First-principles data

Crystal	Space group	Case	Method	Remark	Volume [Å³/atom]
Zn4InPbSi2As8	No. 38	+2% uniaxial strain parallel to [010]	r²SCAN	-	23.7
SrZrBiSbO8	No. 8	-	r²SCAN	-	13.9
Mg2RuPdZn	No. 44	-	MACE-MPA-0 (machine-learned potential)	doubtful: it relaxed to a cell whose proportions differ from the given one's by over 8%	17.5
ordered Sc0.5In0.25Ga0.25N	No. 46	under 2.5 GPa	r²SCAN	-	13.8
Au8Zn2Ga	No. 12	-	PBEsol	-	16.3
CuGa2PS2	No. 119	+3% uniaxial strain parallel to [001]	PBEsol	-	19.0
Ca2ZnSb2	No. 12	biaxial ε∥ = -1%, (010) plane	r²SCAN	-	27.0
W4Mo3	No. 166	biaxial ε∥ = -1.2%, (0001) plane	PET-MAD-S 1.6 (machine-learned potential)	-	15.7
CuMoF6	R-3	-	GAM	-	14.4
HfTiMo2O10	P-1	+1.6% uniaxial strain along [001]	r²SCAN+rVV10	-	14.5
Na3Mn2BiO6	C2	-	PBEsol	-	12.2
La2NiVO6	R-3	at 1.5 GPa	r²SCAN+rVV10	-	11.6
VCo7	No. 187	-	PBEsol	doubtful	10.5
AgCu7O4	No. 12	-	r²SCAN	-	13.5
Hf3TaCu4	No. 123	-	r²SCAN	-	16.1
Nb4Mo3Ir2	No. 164	-	r²SCAN	-	16.3